Calculated properties

Calculations on Ti2MnFe (space group Fm-3m) with DFT (r2SCAN) yield a volume of 14.1 A^3/atom. With DFT (r2SCAN), we obtain for Ag4Al3 (space group Cm) an imaginary dielectric function ε_2 (interband only) at 0.5 eV of 125, an imaginary dielectric function ε_2 (interband only) at 0.75 eV of 81, an imaginary dielectric function ε_2 (interband only) at 1 eV of 53, an imaginary dielectric function ε_2 (interband only) at 1.25 eV of 39, an imaginary dielectric function ε_2 (interband only) at 1.5 eV of 30 and an imaginary dielectric function ε_2 (interband only) at 2 eV of 18. Calculations on Ta5NiRu6 (space group Immm) with DFT (r2SCAN) yield a 450 nm reflectance of 58 %, a 550 nm reflectance of 55 %, a 633 nm reflectance of 56 % and a 650 nm reflectance of 57 %. Calculations on the Mössbauer signal from 237Np nuclei in Na3La2NpS6 (space group C2/m) with r2SCAN+rVV10 yield an isomeric shift of Np referred to NpAl2 of 22 mm/s.